First-principles data

At the HSE level, the ordered W₀.₅Mo₀.₅ (0 1 0) surface [No. 38] (6.7 Å thick) shows a computed VBM–CBM gap of 0.00 eV.

At the HSE level, Zr₄Hf₄CN [No. 12] shows a computed VBM–CBM gap of 0.00 eV.

According to LDA, a slab cut parallel to the (100) plane of PtSi (platinum monosilicide) (around 8 angstroms thick, outermost silicon swapped out for germanium) has a computed VBM–CBM gap of 0.00 eV.

According to GGA-PBEsol, the (11-20) surface of Mg2Zn3SSe4 [R3m] (4.0 Å film) has a computed VBM–CBM gap of 2.39 eV.

According to BEEF-vdW, the HfBa₂S₂Se₂ (1 0 0) surface [No. 139] (12.3 Å thick) has a computed VBM–CBM gap of 0.84 eV.

Measurements on bulk HfGe2 (Cmcm) find a band gap of 0 eV (a metal, no gap). According to v2-sregTM, a (0001)-oriented surface of HfGe₂ (hafnium digermanide) [No. 180] (21.0 Å thick) has a computed VBM–CBM gap of 0.00 eV.

At the LDA level, Sn₂InY₂ [No. 127] shows a computed VBM–CBM gap of 0.00 eV.

According to HISS, CrPO₅ [No. 85] has a computed VBM–CBM gap of 4.20 eV.

According to HSE, the MnTa₂ (0 0 1) surface [No. 139] (4.8 Å thick) has a computed VBM–CBM gap of 0.00 eV.

According to rVV10, a 2D sheet of HgPH₃ [No. 11] (thickness 1 layer) has a computed VBM–CBM gap of 2.64 eV.

At the HSE level, the WVTaSi₆ (0 1 0) surface [No. 42] (4.0 Å thick) shows a computed VBM–CBM gap of 0.00 eV.

At the MS0 level, the Ag₂Ca₃ (1 0 1) surface [No. 127] (11.4 Å thick) shows a computed VBM–CBM gap of 0.00 eV.